Simulation summary

## ZrSi2 in Cmcm, free-standing 0.48 nm thick (110) film, 8 atomic layers, both faces Si-terminated and cut 0.37 Å above the next Si layer, 300 K, current along [1-10]
DFT (r2SCAN) results
remark: not checked against measurements; partly reconstructed from the ideal cut
ballistic Landauer conductance per unit width at μ − EF = -0.2 eV: 1.84 G₀/nm
ballistic Landauer conductance per unit width at μ − EF = -0.1 eV: 1.95 G₀/nm
ballistic Landauer conductance per unit width at μ − EF = +0.1 eV: 2.10 G₀/nm
ballistic Landauer conductance per unit width at μ − EF = +0.2 eV: 2.17 G₀/nm

## orthorhombic nickel silicide (NiSi) in Pnma, freestanding (100) thin film (t = 1.28 nm), 20-atomic-layer slab, both surfaces Si-terminated, unrelaxed spacing of 0.87 Å to the subsurface Ni layer, ordered H adlayer (5.4 atoms/nm²) on the top surface, T = 300 K, transport along [001]
PBEsol on rescaled r2SCAN geometries results
remark: not checked against measurements
G_ball/W: 4.60 G₀/nm
ballistic electrical conductance divided by cross-section area: 0.279 ×10¹⁵ S/m²
ballistic conductance per area normalized to the bulk value: 0.546
conductivity relative to bulk at the same constant relaxation time: 0.333
ballistic conductance ratio G/G_clean (same crystallographic direction): 0.722

## cubic Nb3Al intermetallic in Pm-3n, freestanding (100) thin film (t = 1.5 nm), 11-atomic-layer film at 300 K, mixed Al–Nb termination at each surface, current flow along the less conducting <100> direction in the film plane
PBEsol on rescaled r2SCAN geometries results
remark: not checked against measurements; functionals differ widely on its moments
G_ball/W: 7.67 G₀/nm
ballistic electrical conductance divided by cross-section area: 0.401 ×10¹⁵ S/m²
ballistic conductance per area normalized to the bulk value: 0.414
conductivity relative to bulk at the same constant relaxation time: 0.224

## tetragonal tungsten nitride (W2N) in I4_1/amd, freestanding (001) thin film (t = 1.18 nm), 18 atomic planes thick, symmetric W-terminated slab cut 0.14 Å above the nearest underlying N layer, at 300 K, I ∥ the better-conducting in-plane <100> axis
PBEsol on rescaled r2SCAN geometries results
remark: not checked against measurements
G_ball/W: 12.3 G₀/nm
ballistic electrical conductance divided by cross-section area: 0.813 ×10¹⁵ S/m²
ballistic conductance per area normalized to the bulk value: 0.886
conductivity relative to bulk at the same constant relaxation time: 0.724

## cubic AuAl2 intermetallic in Fm-3m, freestanding (111) thin film (t = 1.73 nm), 15 atomic layers thick, terminated on each side by Al 0.87 Å above the next Au plane before relaxation, current in the [1-21] direction at 300 K
PBEsol + non-self-consistent spin-orbit coupling on rescaled r2SCAN geometries results
remark: not checked against measurements
G_ball/W: 11.8 G₀/nm
ballistic electrical conductance divided by cross-section area: 0.528 ×10¹⁵ S/m²
ballistic conductance per area normalized to the bulk value: 0.764
conductivity relative to bulk at the same constant relaxation time: 0.622

## hexagonal Co in P6_3/mmc, freestanding (0001) thin film (t = 1.19 nm), 6 atomic layers thick, top surface covered by an ordered hydrogen overlayer at 9.6 atoms nm⁻², T = 300 K, current ∥ [11-20]
RPBE on rescaled PBEsol geometries results
remark: not checked against measurements
ballistic Landauer conductance per unit width at μ − EF = -0.2 eV: 13.6 G₀/nm
ballistic Landauer conductance per unit width at μ − EF = -0.1 eV: 13.6 G₀/nm
ballistic Landauer conductance per unit width at μ − EF = +0.1 eV: 14.6 G₀/nm
ballistic Landauer conductance per unit width at μ − EF = +0.2 eV: 16.0 G₀/nm

## TaC in Fm-3m, free-standing 1.12 nm thick (100) film, 5 atomic layers, 300 K, current along [001]
RPBE on rescaled r2SCAN geometries results
remark: not checked against measurements
G_ball/W: 13.8 G₀/nm
ballistic electrical conductance divided by cross-section area: 0.948 ×10¹⁵ S/m²
ballistic conductance per area normalized to the bulk value: 1.02
conductivity relative to bulk at the same constant relaxation time: 0.834

## hexagonal Ru in P6_3/mmc, freestanding (11-20) thin film (t = 0.68 nm), 5 atomic layers thick, top surface covered by an ordered chlorine overlayer at 5 atoms nm⁻², T = 300 K, current ∥ [0001]
RPBE on rescaled r2SCAN geometries results
remark: not checked against measurements; functionals differ widely on its moments
G_ball/W: 7.60 G₀/nm
ballistic electrical conductance divided by cross-section area: 0.862 ×10¹⁵ S/m²
ballistic conductance per area normalized to the bulk value: 0.522
conductivity relative to bulk at the same constant relaxation time: 0.192
percentage of ballistic conductance carried by majority-spin electrons: 50 %
ballistic conductance ratio G/G_clean (same crystallographic direction): 0.640